| formula | space group | case | method | result |
|---|---|---|---|---|
| NiAs-type AlP | P63/mmc | at 4 GPa | GFN1-xTB (tight binding) | mean atomic volume 16.8 A^3/atom |
| hexagonal Ti$_2$CuAg$_3$ | No. 187 | +0.75% (11$\bar{2}$0) biaxial strain | r2SCAN | calculated band gap 0.00 eV |
| tetragonal TiNb$_2$Mn$_3$ | No. 123 | - | PBEsol | second-order elastic constant C$_{13}$ 122.7 GPa; second-order elastic constant C$_{33}$ 415.4 GPa; second-order elastic constant C$_{44}$ 60.70 GPa; largest local magnetic moment (spin contribution) 0.148 μ_B; ν$_H$ 0.325; longitudinal sound velocity v$_l$ (polycrystalline) 6.436 km s⁻¹ |
| ScRh2CuB | P4/mmm, No. 123 | - | r2SCAN | lowest Γ-point phonon frequency excluding acoustic modes (imaginary reported as negative) 44.29 1/cm |
| monoclinic BaSr$_4$N$_2$Te$_2$ | No. 12 | - | PBEsol0 | K$_0$ 33 GPa |
| orthorhombic MgSc$_2$In | No. 47 | - | PBEsol | K$_0$ 62 GPa |
| triclinic RbB$_3$S$_5$ | No. 1 | - | PBEsol | calculated band gap 2.40 eV |
| Rh4AgLi | Pmmm | +1.2% shear strain between [010] and [001] | HSE06 | calculated band gap 0.00 eV |
| rhombohedral Cd$_5$SSe$_2$Te$_2$ | No. 160 | - | HSE12s | calculated band gap 0.00 eV |
| triclinic CsH$_2$N | No. 1 | - | HISS+SOC | calculated E$_g$^dir 3.895 eV |
| YInS2 | R-3m | - | optB88-vdW | mean atomic volume 25.7 A^3/atom |
| hexagonal MoRhNi | No. 194 | at the lattice parameters of TaRhNi | TASK | DOS within ~0.2 eV of E$_F$ 0.944 states/eV per atom; spin polarization near the Fermi level 59.87 %; largest local magnetic moment (spin contribution) 0.710 μ_B |